Calculated properties

Formula  Symmetry  System  Theory  Mean distance to the nearest neighbour [Å]  Distance between the film's outermost nuclei [Å]  Shortest distance between two atoms [Å]
Sc3HfC2S2 (11-20)  #156  film 6.8 angstroms in thickness  DFT (r2SCAN)  2.253  5.698  2.111